DFT results

the reaction CoCl2* → CoCl* + Cl* on Co/Si-terminated CoSi(100) precovered with 15.4 H per nm², 1.17 nm² cell by harmonic transition-state theory on RPBE//rev-vdW-DF2 (remark: the barrier may be too high, as the path starts above the reactants' lowest state) → 200 °C forward rate constant, log10(k/s⁻¹) 6.4, 300 °C forward rate constant, log10(k/s⁻¹) 7.6, 400 °C forward rate constant, log10(k/s⁻¹) 8.4, log10 of the reactive sticking coefficient at 300 °C, neglecting site blocking by the layer 0.0
regular Ge-Ge bond decorated with 2 H near the Ge(001)/GeO2 interface, located in Ge, interface 1 at a distance of 1.1 Å by HSE06 hybrid DFT (remark: one site in one model; a metastable level; the passivant doesn't stay bonded at the defect; its depth differs with its charge; this method missed its lab check) → energy of the +2/+1 charge transition level above the valence-band maximum of germanium 0.43 eV
N3≡Ga• dangling bond near the Si3N4/Al0.25Ga0.75N polar-face interfaces, 0.6 Å into the Al0.25Ga0.75N from interface 1, the metal face, (0001), of Al0.25Ga0.75N against Si3N4, total charge 0, reaction: Ga-H → bare Ga + H on a nearby anion by r2SCAN + harmonic transition-state theory (remark: one path at one site in one model; a route with other bond changes is lower; the products have a lower arrangement; only H's modes are counted; no tunnelling; not checked against measurements) → reverse H/D kinetic isotope effect at 125 °C 3.5, reverse H/D kinetic isotope effect at 400 °C 2.3
substitutional Mn on the Al sublattice at the Al3Sc(111)/N-terminated wurtzite AlN(000-1) coincidence interface, Γ = 1/1.16 atoms/nm², 4:13 interface supercell, twisted by 13.9°, AlN lattice strained 3.2% and 3.2% by r2SCAN meta-GGA (remark: this method missed its lab check; an idealized interface, with no sites tried inside the AlN; the conductor would break within itself first; the fracture surfaces are metastable) → Rice-Wang ΔW_sep per solute, solute retained on the cleaved Al3Sc surface (< 0 embrittling) 0.28 eV, shift in the work of separation per unit interface area due to segregation, for cleavage leaving the solute on Al3Sc 0.04 J m-2
zinc-blende GaAs [F-43m], Au on Ga's site, charge 0, spin 1, about C3v symmetry, nucleus: As with 4 Ga at 2.45 to 2.47 Å, 6.19 Å from the atom with the most spin, mean of 6 alike by HSE06 hybrid DFT (remark: the ground state is unsure; sensitive to the k-mesh; rough, as it's sensitive to the k-mesh; the sign means little, as η is near 1) → ⁷⁵As NQCC 10.6 MHz, nuclear quadrupole coupling asymmetry η 0.92
antipolar orthorhombic (Pbca) HfO2 with N on 1.56% of the anion sites and F on 1.56% of the anion sites, fully relaxed Hf32O62NF supercell by r2SCAN+rVV10 (remark: not checked against measurements) → relative energy with respect to the ferroelectric Pca2_1 phase -17.9 meV per formula unit
N/Mo(100) at a coverage of 10.1 atoms/nm², recoil ejection of N from the surface, momentum imparted along the outward normal to the topmost atom, N, held to the surface by 5 N-Mo bonds, 0.79 nm² surface cell at 0 K by r2SCAN molecular dynamics (remark: this method missed its lab check on differences between elements' cohesive energies) → threshold recoil energy 7.77 eV, threshold recoil energy normalized to the frozen-atom removal energy 1.06
Al4Sb3As [P-43m], Y_{Al}, chemically ordered alloy by HSE06 hybrid DFT → only thermodynamically stable charge state 0.00 e
1H-MoS2 monolayer (free-standing) with two nearest-possible S vacancies on opposite faces, plus one C atom, transition-state structure for through-plane transport by r2SCAN+rVV10 → highest harmonic wavenumber of the guest with the sheet frozen 794 cm⁻¹, 2nd highest harmonic normal-mode frequency of the guest with all host atoms fixed 793 cm⁻¹, harmonic vibrational frequency of the guest, 3rd highest, sheet atoms fixed, negative = imaginary -331 cm⁻¹
a-InGaZnO (In:Ga:Zn = 3:2:1), O atom (bonded to 2 In and 1 Zn; 3.25 Å from the defect) at interstitial H (charge -1; as a hydroxyl; nearest metals Ga at 2.4 Å, In at 2.8 Å, Zn at 2.9 Å, Zn at 3.0 Å and Ga at 3.6 Å) by LAK on r2SCAN geometries (remark: such values missed their lab check; a learned potential made the glass; it may ionize in a larger cell; metals trap two of the electrons, and in HSE06 such forms are almost never as stable as charge +1; includes a lasting rearrangement of the glass) → ¹⁷O QCC (C_Q) 5.37 MHz
Ge(100)-(2×1), with one H on each dimer atom, etch step (*Ge)2GeCl2 → the surface without it + GeCl2(g) (GeCl2 leaving; once the site has reacted with 1 HCl), 1.28 nm² cell by r2SCAN+rVV10 (remark: the saddle may be that of another motion) → Ge-Ge distance at the transition state (a bond that the reaction breaks, shorter of two) 3.39 Å, Ge-Ge distance at the transition state (a bond that the reaction breaks, longer of two) 4.97 Å
initially bare W(110), then modified (added O: 21.2 per nm²), recoil ejection of O from the surface, kick along the outward normal to the O atom, which has 1 O-W bond to the surface and is outermost, 0.85 nm² cell at 0 K, one trajectory after a recoil of 9.18 eV by r2SCAN molecular dynamics → strongest attractive force pulling the oxygen atom back towards the surface 7.59 eV/Å, displacement of O along the outward surface normal at the maximum restoring force 0.53 angstrom, ejection angle from the surface normal as the O clears the surface 53 deg, parallel kinetic energy E_∥ of O on clearing the surface 0.43 eV, total kinetic energy of the slab atoms at the moment the O comes clear 0.29 eV, Δr_max of the slab atoms as the ejected O comes clear 0.34 angstrom
TiO2(001) (anatase, hydroxylated, terminal OH at 4.7 nm⁻²), surface O atom (bonded to 2 Ti, and to Ti of the adsorbate; 1.1 Å below the adsorbate-free surface's top heavy atom) beside the adsorbed product of the step O-H* + Ti(OMe)4 → O-Ti(OMe)3* + MeOH, θ = 0.78 nm⁻² by HSE06 ΔSCF on r2SCAN+rVV10 geometries (remark: its lab check passed, but had no case like this; the real surface's full reconstruction is left out; the product may have lower forms) → O 1s binding energy (referenced to the vacuum level of the adsorbate-free surface, calibrated to one measured line) 535.35 eV, O 1s binding energy shift relative to the substrate peak -0.41 eV
tantalum nitride (TaN) [P-62m], Ir_{Ta}, lowest of the nonequivalent sites, elemental-reference or zero-vacancy-energy bounds for the rich limits, equilibrium with other compounds disregarded by optB86b-vdW on r2SCAN geometries (remark: not checked against measurements; may not be converged with the cell's size) → Ir impurity formation energy in the Ta-rich limit, referenced to bulk Ir 3.83 eV, Ir impurity formation energy in the N-rich limit, referenced to bulk Ir 1.15 eV
low-cristobalite SiO2(101) (single-silanol coverage: 4.9 nm⁻²), band of the O-H stretch of hydrogen-bonded OH bonded to Si (the higher in wavenumber of 2 such; one mode per cell) at the reacting site before the step Ge-O-H* + Hf(NMe2)4 → Ge-O-Hf(NMe2)3* + HNMe2 (earlier: GeCl4 binds at O-H and loses Cl as HCl, then H2O replaces the grafted group's Cl with OH, releasing HCl (three times)), 1.6 nm² surface cell by DFT (PBEsol) (remark: not checked against measurements; rough, from few k-points) → sum of the two in-plane components of the infrared intensity per cell 530 km/mol
alpha-Al2O3 [R-3c], Si on Al's site next to interstitial H, net spin 1 μB at charge -1 and 0 μB at charge -2, in a metastable form at charge -1 by DD-r2SCAN + one-dimensional multiphonon theory with HSE06 coupling (remark: it has rearranged away from the named sites; such values missed their lab check badly, and real capture can be far faster) → σ_n(T = 300 K) for direct multiphonon capture of an electron at a defect of charge -1 1.1e-15 cm²
the reaction SiClN(CH3)2* → N(CH3)2* + SiCl* on Co/Si-terminated CoSi2(110) by RPBE//rev-vdW-DF2 (remark: not checked against measurements) → Δ_rE for separately adsorbed species -0.70 eV
Ta-O scission by HOAc (aqueous, Ta2O5 modeled as the cluster TaO(OH)2-OTaO(OH)2), 1 M etchant, 3 more waters treated explicitly, bond from the metal to the incoming group forms first by ωB97M-V/C-PCM//B3LYP-D4 (remark: this method missed its lab check; in ωB97M-V/SMD it lies below a neighboring minimum, so is no barrier from that side; includes the metal's uptake of water; the metal may hold too few waters; forms with a further bridge, which can be much lower, were left out) → G(TS3, H transfer) − G(isolated reactants) at 25 °C -102.7 kJ mol⁻¹
the gas-phase dissociation PtCl2(PMe3)⁻ → PtCl(PMe3)⁻ + Cl by ωB97M-V//ωB97X-D3(BJ) (remark: not checked against measurements) → dissociation energy D_0 2.88 eV
cluster of 4 nickel atoms on hydroxylated monoclinic HfO2(-111) with terminal and bridging OH densities of 2.3 and 2.3 per nm², lowest-energy structure lying parallel to the surface by r2SCAN+rVV10 → shortest Ni-Ni distance in the cluster 2.24 angstrom, nearest-neighbour distance to surface O 1.93 angstrom, net atomic charge summed over the cluster, Bader method 0.33 e, cluster net spin magnetic moment from Hirshfeld analysis 4.1 Bohr magnetons, cluster–support adhesion energy, E_adh (gas-phase cluster fixed in the adsorbed geometry as reference, positive for binding) 5.91 eV
an extra Ni atom in amorphous LaAlO3, charge 0, mean over cells by r2SCAN meta-GGA (remark: a learned potential made the glass) → Bader charge of Ni at the start of migration 0.05 e, M_tot (initial state of migration) 0.0 Bohr magnetons, minimum Ni–neighbour separation at the beginning of the migration path 1.81 angstrom, host strain energy at the start of the migration path 0.58 eV
h-boron nitride [P63/mmc], N_{B}, total magnetic moment 1 μB for q = +1 and 0 μB for q = 0 by HISS (remark: such values missed their lab check) → classical (Franck-Condon) emission energy for radiative electron capture at charge +1 2.95 eV, vertical photoionization energy for electron emission from charge state 0 4.93 eV, vertical transition energy for radiative hole capture, initial charge state 0 1.33 eV, vertical optical ionization energy, hole to the valence band, initial charge state +1 3.31 eV
zinc-blende aluminum antimonide, Mn_{Al}, -1 charge state with 5 unpaired e⁻, excluding scattering by free carriers by PBEsol (partly with r2SCAN force constants) + T-matrix and Boltzmann transport (remark: the same calculation in r2SCAN missed its lab check on dopants that give free carriers; the defect's scattering is probably a little low; leaves out scattering by the defect's spin or reorientation) → κ_ph (T = 300 K, n_def = 1 × 10¹⁷ cm⁻³) 40.7 W m-1 K-1, phonon heat conductivity for 1 × 10¹⁸ defects per cubic centimetre at room temperature 40.3 W m-1 K-1, lattice thermal conductivity at room temperature for a defect concentration of 1 × 10¹⁹ cm⁻³ 36.8 W m-1 K-1, lattice thermal conductivity κ_L (300 K, 1e20 defects/cm³) 24.1 W m-1 K-1, lattice thermal conductivity (LTC) with 1 × 10^21 defects/cm^3 at room temperature 10.2 W m-1 K-1
rhombohedral yttrium oxyfluoride, Er_{Y} by HSE06 hybrid DFT (remark: a charge may not be stable; the carriers may be the host's own; a further charge may be stable) → minimum stable charge q_min -2 e